Calculated properties

Crystal	Symmetry	System	Functional	Δz above the unrelaxed top layer of the terrace [angstrom]	Minimum N-Ir distance [angstrom]
iridium	Fm-3m, no. 225	N adatom on the (111) surface, N in a mid-terrace hcp site on unreconstructed vicinal (332), coordinated to 3 terrace Ir, close-packed B-type steps (triangular microfacet), terrace width 12.5 Å, one N per 8.1 Å of step	GGA-PBEsol	1.08	1.95